Simulation summary

Compound  Symmetry  Theory  Result
BaTi$_{2}$O$_{5}$ (barium dititanate)  Pnma  hybrid DFT (HSE06)  calculated minimum direct band gap 4.72 eV
Cu1 Rb3 S2  R$\bar{3}$c  r2SCAN+rVV10  atomic volume 33.5 Å^3/atom
TiMo  P4/nmm  DFT (r2SCAN)  atomic volume 16.2 Å^3/atom
Re2SeS3  P-1  HSE06 with spin-orbit coupling  difference between the direct and fundamental band gaps (HSE06+SOC) 0.00 eV; SOC-induced band gap narrowing (HSE06) 0.21 eV
Cs$_{2}$TeO$_{3}$ (cesium tellurite)  P$\bar{3}$  DFT (r2SCAN)  ρ 4.58 g/cm^3; ΔE vs. competing phases -122 meV per atom; crystal binding energy relative to isolated atoms 3.64 eV per atom
Cu4 In1 Pd5  Cmmm  DFT (r2SCAN)  atomic volume 14.0 Å^3/atom
Cd1 In1 Li1 Mg1  R$\bar{3}$m  DFT (r2SCAN)  heat of formation -0.15 eV per atom
Ac1 O6 Ra2 Ta1  R$\bar{3}$  hybrid DFT (HSE06)  net magnetic moment μ 0.00 μB per atom
Cu1 K2 O4 Ta1  P4/mmm  r2SCAN, of the electrons alone, at long wavelengths  refr. index 2.083; birefringence 0.175
Ca7 Pd2 Sr1  Fm$\bar{3}$m  DFT (r2SCAN)  net magnetic moment μ 0.00 μB per atom
Cr2 Ge1 Se4  C2/m  r2SCAN+rVV10, averaged at 300 K  average hole effective mass 0.52 mₑ
Cl4 Rb3 Tl1  P4/mmm  hybrid DFT (HSE06)  calculated minimum direct band gap 5.20 eV